At the r²SCAN with HSE06 band edges level, the Wᵢ defect in zinc-blende CdS (remark: a lower state may be missing; spin-orbit coupling matters here, and is left out; less sure for a partly filled d or f shell; an unsure finite-size correction) shows a charge-state transition level (+4/+2) referenced to the VBM of 0.86 eV and a charge-state transition level (+4/+2) under the CBM of 1.24 eV.
At the DD-RSH-CAM level, the Cd_{Si} defect in sinoite (Si₂ON₂) (remark: the host's gap may be too wide) shows a charge-state transition level (−2/−4) referenced to the VBM of 7.22 eV and a charge-state transition level (−2/−4) under the CBM of 0.89 eV.
At the HSE06 level, the Fᵢ defect in rutile SnO₂ in P4₂/mnm (remark: a lower state may be missing; the guest may have taken a host atom's site; the host's gap may be too narrow; this method missed its lab check) shows a charge-state transition level (+1/−1) referenced to the VBM of 2.07 eV and a charge-state transition level (+1/−1) under the CBM of 0.79 eV.
At the rev-vdW-DF2 level, a vacancy of S in free-standing monolayer MoSSe (Janus 2H) (remark: such values missed their lab check) shows a charge-state transition level (+1/0) referenced to the VBM of -0.20 eV, a charge-state transition level (+1/0) under the CBM of 1.81 eV, an ε(+1/0) − E_vac of -6.06 eV, a charge-state transition level (0/−1) referenced to the VBM of 1.55 eV, a charge-state transition level (0/−1) under the CBM of 0.06 eV and an ε(0/-1) − E_vac of -4.31 eV.
At the G0W0 from r²SCAN + r²SCAN relaxation energies level, the Siᵢ defect in cubic ZnSe (remark: a lower state may be missing; a charge may not be stable; the host's gap may be too narrow; not converged with the cell's size; not checked against measurements) shows a charge-state transition level (+2/+1) referenced to the VBM of 1.67 eV, a charge-state transition level (+1/0) referenced to the VBM of 1.67 eV and a charge-state transition level (0/−1) referenced to the VBM of 2.64 eV.
According to dielectric-dependent range-separated hybrid r²SCAN, an adatom of C on free-standing monolayer 1T-PtSe2 (remark: the same atoms are lower as another defect; an unsure charge correction; such values missed their lab check) has a charge-state transition level (+2/+1) referenced to the VBM of -0.08 eV, a charge-state transition level (+2/+1) under the CBM of 2.55 eV and an ε(+2/+1) − E_vac of -6.52 eV.
At the DD-r²SCAN level, the Re_{Ga} defect in monoclinic Ga₂O₃ (in its lowest form at each charge) (remark: not checked against measurements) shows a charge-state transition level (+3/+2) referenced to the VBM of 1.51 eV, a dε(+3/+2)/dP, referenced to the VBM of -8 meV/GPa and a pressure coefficient of EC − ε(+3/+2) of 53 meV/GPa.
According to r²SCAN with HSE06 band edges, B on O's site in ZrO2 in Pca21 (on the 4a site with 4 Zr + 3 O neighbours at a mean 2.35 Å) (remark: the host's gap may be too narrow) has a charge-state transition level (+3/+1) referenced to the VBM of 3.79 eV and a charge-state transition level (+3/+1) under the CBM of 1.71 eV.
According to r²SCAN with HSE06 band edges, the Mg_{Be} defect in wurtzite BeO (remark: the carriers may be the host's own; the host's gap may be too narrow; the carriers probably lie mostly on the host's atoms) has a charge-state transition level (0/−2) referenced to the VBM of 9.21 eV and a charge-state transition level (0/−2) under the CBM of 0.36 eV.
According to rev-vdW-DF2, P on Se's site in free-standing monolayer InSe (remark: such values missed their lab check) has a charge-state transition level (+1/0) referenced to the VBM of 0.26 eV, a charge-state transition level (+1/0) under the CBM of 1.20 eV, an ε(+1/0) − E_vac of -5.90 eV, a charge-state transition level (0/−1) referenced to the VBM of 0.80 eV, a charge-state transition level (0/−1) under the CBM of 0.66 eV and an ε(0/-1) − E_vac of -5.36 eV.
At the HSE06 level, P on Al's site in wurtzite AlN in P63mc (remark: the host's gap may be too narrow) shows a charge-state transition level (+2/0) referenced to the VBM of 4.00 eV, a charge-state transition level (+2/0) under the CBM of 1.59 eV, a charge-state transition level (0/−2) referenced to the VBM of 4.71 eV and a charge-state transition level (0/−2) under the CBM of 0.89 eV.
At the HSE06 level, the Cd_{C} defect in C in Fd3̄m (remark: the host's gap may be too narrow) shows a charge-state transition level (+1/0) referenced to the VBM of 1.63 eV, a charge-state transition level (+1/0) under the CBM of 3.67 eV, a charge-state transition level (0/−1) referenced to the VBM of 2.51 eV and a charge-state transition level (0/−1) under the CBM of 2.79 eV.
At the dielectric-dependent range-separated hybrid r²SCAN level, single Al adatom on a freestanding 1T-PtS₂ monolayer (remark: the same atoms are lower as another defect; such values missed their lab check) shows a charge-state transition level (0/−1) referenced to the VBM of 2.51 eV, a charge-state transition level (0/−1) under the CBM of 0.65 eV and an ε(0/-1) − E_vac of -4.76 eV.
At the r²SCAN+rVV10 level, Se_W substitutional impurity in unsupported Janus monolayer WSSe with 2H structure (remark: an unsure charge correction; such values missed their lab check) shows a charge-state transition level (−1/−2) referenced to the VBM of 2.38 eV, a charge-state transition level (−1/−2) under the CBM of -0.53 eV and an ε(-1/-2) − E_vac of -3.28 eV.
According to DD-RSH-CAM, the Cuᵢ defect in 2H-WS₂ in P6₃/mmc (remark: a lower state may be missing; a less sure level; may be too deep; less sure for a partly filled d or f shell; this method missed its lab check) has a charge-state transition level (+1/0) referenced to the VBM of 1.51 eV and a charge-state transition level (+1/0) under the CBM of 0.11 eV.
According to HSE06, the V_{Si} defect in diamond cubic Si (in its lowest form at each charge) has a charge-state transition level (+2/+1) referenced to the VBM of 0.09 eV, a dε(+2/+1)/dP, referenced to the VBM of -38 meV/GPa and a pressure coefficient of EC − ε(+2/+1) of 20 meV/GPa.
At the HISS level, a vacancy of In in bixbyite In2O3 in Ia-3 (on the In site with 6 O neighbours at a mean 2.19 Å, net spin 1 μB at charge 0 and 0 μB at charge -1) (remark: one charge is never the lowest (negative U); this method missed its lab check) shows a charge-state transition level (0/−1) referenced to the VBM of 2.62 eV and a charge-state transition level (0/−1) under the CBM of 0.93 eV.
At the r²SCAN+rVV10 + spin-orbit coupling level, Al_S in free-standing monolayer 1T-SnS₂ (remark: the same atoms are lower as another defect; such values missed their lab check) shows a charge-state transition level (0/−1) referenced to the VBM of 1.92 eV, a charge-state transition level (0/−1) under the CBM of 0.04 eV, an ε(0/-1) − E_vac of -5.19 eV, a charge-state transition level (−1/−2) referenced to the VBM of 2.59 eV, a charge-state transition level (−1/−2) under the CBM of -0.63 eV and an ε(-1/-2) − E_vac of -4.52 eV.
At the DD-RSH-CAM level, the Alᵢ defect in WO₃ in P2₁/c (remark: a lower state may be missing; a less sure level; this method missed its lab check) shows a charge-state transition level (+3/+2) referenced to the VBM of 3.48 eV and a charge-state transition level (+3/+2) under the CBM of 0.39 eV.
At the G0W0 from r²SCAN + r²SCAN relaxation energies level, interstitial N in α-AlF3 in R-3c (remark: a lower state may be missing; the host's gap may be too narrow; not converged with the cell's size; not checked against measurements) shows a charge-state transition level (0/−1) referenced to the VBM of 9.11 eV.
According to DD-RSH-CAM, the Si_{As} defect in ZB GaAs (remark: spin-orbit coupling matters here, and is left out; may be too deep; this method missed its lab check) has a charge-state transition level (0/−1) referenced to the VBM of 0.26 eV and a charge-state transition level (0/−1) under the CBM of 1.31 eV. In the lab, GaAs (F-43m) shows a defect level above the valence band of 35.2 meV (for Si, acceptor, As site) and a defect level above the valence band of 0.035 eV (for Si, acceptor).
According to HSE06, the Cl_{N} defect in ordered Ga₀.₁₂₅Al₀.₈₇₅N in Cm (an ordered alloy, on the 4b site with 3 Al + 1 Ga neighbours at a mean 1.90 Å) (remark: the host's gap may be too narrow) has a charge-state transition level (+2/+1) referenced to the VBM of 4.31 eV, a charge-state transition level (+2/+1) under the CBM of 0.92 eV, a charge-state transition level (+1/0) referenced to the VBM of 4.57 eV and a charge-state transition level (+1/0) under the CBM of 0.66 eV.
According to r²SCAN with HSE06 band edges, the Zr_{Si} defect in beta-Si₃N₄ (remark: less sure for a partly filled d or f shell; a charge may not be stable; an unsure finite-size correction; the carriers may be the host's own; the host's gap may be too narrow) has a charge-state transition level (−2/−4) referenced to the VBM of 5.64 eV and a charge-state transition level (−2/−4) under the CBM of 0.13 eV.
At the HSE06 level, the Al_{Ge} defect in rhombohedral GeTe (remark: spin-orbit coupling matters here, and is left out; a charge may not be stable; this method missed its lab check) shows a charge-state transition level (+1/0) referenced to the VBM of 0.24 eV, a charge-state transition level (+1/0) under the CBM of 0.49 eV, a charge-state transition level (0/−1) referenced to the VBM of 0.38 eV and a charge-state transition level (0/−1) under the CBM of 0.35 eV.
According to DD-RSH-CAM, the Zn_{Si} defect in zinc-blende SiC (remark: a charge may not be stable) has a charge-state transition level (+1/0) referenced to the VBM of 0.48 eV, a charge-state transition level (+1/0) under the CBM of 1.96 eV, a charge-state transition level (0/−1) referenced to the VBM of 0.97 eV, a charge-state transition level (0/−1) under the CBM of 1.47 eV, a charge-state transition level (−1/−2) referenced to the VBM of 1.51 eV and a charge-state transition level (−1/−2) under the CBM of 0.93 eV.
According to r2SCAN, the Cr_{Al} defect in sapphire (Al₂O₃) (net spin 1 μB at charge +2 and 2 μB at charge +1) (remark: this method missed its lab check) has a charge-state transition level (+2/+1) referenced to the VBM of 0.02 eV and a charge-state transition level (+2/+1) under the CBM of 7.13 eV.
According to r²SCAN with HSE06 band edges, Se on O's site in monoclinic HfO2 in P21/c (on the 4e site with 3 Hf + 1 O neighbours at a mean 2.19 Å) (remark: a charge may not be stable; the host's gap may be too narrow; the carriers probably lie mostly on the host's atoms) has a charge-state transition level (0/−2) referenced to the VBM of 5.53 eV and a charge-state transition level (0/−2) under the CBM of 0.16 eV.
According to r²SCAN+rVV10 on r²SCAN geometries, an extra Ga atom in amorphous sp²-bonded BN (mean over cells' lowest sites) (remark: not checked against measurements; the glass is a bond-switching model; charge or spin leaves the guest in some cells; an electronic state is unsure; a charge between them is left out, as it didn't stay on the guest; inside a band) has a charge-state transition level (+3/+1) referenced to the VBM of -0.77 eV.
According to HSE06, the Asᵢ defect in h-BN in P6₃/mmc (remark: a lower state may be missing; a charge may not be stable; the host's gap may be too narrow; this method missed its lab check) has a charge-state transition level (+3/+2) referenced to the VBM of 0.17 eV and a charge-state transition level (+3/+2) under the CBM of 5.35 eV.
According to DD-RSH-CAM, the P_{Hf} defect in zircon-type HfSiO₄ (remark: this method missed its lab check) has a charge-state transition level (+1/−1) referenced to the VBM of 3.85 eV, a charge-state transition level (+1/−1) under the CBM of 5.02 eV, a charge-state transition level (−1/−2) referenced to the VBM of 7.44 eV, a charge-state transition level (−1/−2) under the CBM of 1.42 eV, a charge-state transition level (−2/−3) referenced to the VBM of 7.71 eV and a charge-state transition level (−2/−3) under the CBM of 1.15 eV.
At the DD-PBE0 on r²SCAN geometries level, amorphous SiBCN with 8% H and one added Al atom (mean over cells' lowest sites) (remark: not checked against measurements; the glass is a bond-switching model; the guest binds to a flaw of the glass in some cells; a charge between them is left out, as it didn't stay on the guest) shows a charge-state transition level (+3/+1) referenced to the VBM of 0.95 eV.
At the rev-vdW-DF2 level, O_ads on free-standing monolayer puckered SnS (remark: one charge is never the lowest in HSE06 (negative U); an unsure charge correction; its spin or shape changed in this method; such values missed their lab check) shows a charge-state transition level (−1/−2) referenced to the VBM of 1.08 eV, a charge-state transition level (−1/−2) under the CBM of 0.42 eV and an ε(-1/-2) − E_vac of -3.71 eV.